We ran r2SCAN+rVV10 on EuSb11As12Te35I in Cm, monoclinic (remark: the magnetic order is undecided) and found that its magnetization M is 0.1 μB per atom. When LiSiB6 in Cmce is calculated with r2SCAN, the calculated electronic band gap is 1.9 eV. We ran DD-r2SCANH with spin-orbit coupling on YSbSi2As8Te6 in P3, trigonal and found that its DD-r²SCANH Eg(min. direct) − Eg(fundamental) is 0.29 eV. When ZnTi3O in Cmcm, orthorhombic is calculated with r2SCAN, the bulk modulus B is 159 GPa. When a (21-30) slab of GaIn3N4 in P63mc, hexagonal is calculated with r2SCAN+rVV10, the surface formation energy is 1.8 J/m^2. When TeO2 in Ia-3 is calculated with HSE06, the calculated electronic band gap is 2.3 eV. Measurements on TeO2 (α, P41212) find an optical gap of 3.75 eV. When a neutral vacancy on the O sublattice in HfMgLi2O4 in P2/c, monoclinic is calculated with r2SCAN, the ΔM_tot per vacancy is 0.00 μB. We ran LDA on Zr3Si2 in P4/mbm and found that its magnetization M is 0.0 μB per atom.